Calculated properties

| crystal | symmetry | functional | result |
|---|---|---|---|
| Y3AuN | Cmcm | DFT-r2SCAN | elastic tensor component C44 29.5 GPa; elastic tensor component C55 56.5 GPa; elastic tensor component C66 41.0 GPa |
| ZnRh2O4 spinel | - | r2SCAN + SOC | spin-splitting energy ΔE (VB) 0.00 meV; α (VB spin splitting) 0.00 eV Å; spin splitting of the conduction band 0.00 meV; k-linear conduction-band spin-splitting coefficient 0.00 eV Å |
| ErRhGa | Pnma | DFT-r2SCAN | cell volume per atom 18.3 Å³/atom |
| Tl2ZnFeF6 | Immm | r2SCAN+U | calculated E_g^dir 2.67 eV; bandgap calculated with spin–orbit coupling (SOC) 2.51 eV |
| C8H13CuN5O7 | P-1 | r2SCAN+rVV10 | electron effective mass for density of states calculations 15 m_0; effective conduction band density of states (300 K) 1.4e+21 cm⁻³; energy of the next same-spin conduction band above the lowest conduction band 0.00 eV; spin splitting between the conduction band edges 1.56 eV; hole effective mass 40 m_0; valence-band density-of-states effective mass 11 m_0 |
| Cs3Fe2I8 | C2/m | r2SCAN+U+rVV10 | N_3d(E_F) of Fe in states/(eV·Fe atom) 0.65; N_5p(E_F) of I in states/(eV·I atom) 0.15 |
| PtCuAgIn | F-43m | DFT-r2SCAN | per-atom electron population of the occupied Pt(5d) states 9.2; normalized first moment of the occupied Pt 5d projected density of states about E_F -3.20 eV; per-atom electron population of the occupied Cu(3d) states 9.8; normalized first moment of the occupied Cu 3d projected density of states about E_F -2.53 eV; per-atom electron population of the occupied Ag(4d) states 9.8; normalized first moment of the occupied Ag 4d projected density of states about E_F -5.42 eV |
| Co2Ti3Sb(PO4)6 | P1 | r2SCAN+U | calculated bandgap energy 0.66 eV |
| CoBO3 | P-1 | r2SCAN+U | maximum sphere-projected spin moment 2.85 μ_B |
| FeAl2O4 | Imma | r2SCAN+U | per-atom electron population of the occupied Fe(3d) states 6.2; normalized first moment of the occupied Fe 3d projected density of states about the VBM -3.21 eV; per-atom electron population of the occupied Al(3p) states 0.7; normalized first moment of the occupied Al 3p projected density of states about the VBM -6.15 eV; per-atom electron population of the occupied O(2p) states 5.2; normalized first moment of the occupied O 2p projected density of states about the VBM -4.96 eV |
| Zr3RhCu2 | P4/mmm | DFT-r2SCAN | copper site moment 0.05 μ_B |
| PtIn7GeO8 | F-43m | DFT-r2SCAN | interband part of Im ε(ω) at a photon energy of 0.5 eV 0.02; interband part of Im ε(ω) at a photon energy of 0.75 eV 0.12; interband part of Im ε(ω) at a photon energy of 1 eV 0.25; interband part of Im ε(ω) at a photon energy of 1.25 eV 0.40; interband part of Im ε(ω) at a photon energy of 1.5 eV 0.46; interband part of Im ε(ω) at a photon energy of 2 eV 5.7 |
| Ba2Y2Mn4O11 | Cmmm | DFT-HSE06 | maximum absolute local magnetic moment on Mn (atomic-sphere integration) 3.24 μ_B |
| NaLiHg2F6 | R-3 | DFT-r2SCAN | minimum lithium–fluorine bond distance d_min 2.00 Å; minimum mercury–fluorine bond distance d_min 2.20 Å; minimum sodium–fluorine bond distance d_min 2.23 Å |
| ZnGeAsP | R3m | DFT-r2SCAN | bare plasma frequency ω_pl 0.50 eV; rms electron group velocity at E_F 2.60 ×10⁵ m/s; ρλ 579 ×10⁻¹⁶ Ω m²; lowest Drude plasma frequency 0.39 eV; maximum Drude plasma frequency 0.54 eV; resistivity–mean free path product along the best axis 498 ×10⁻¹⁶ Ω m² |
| MgZnMo2N4 | P-3m1 | DFT-HSE06 | calculated bandgap energy 1.39 eV |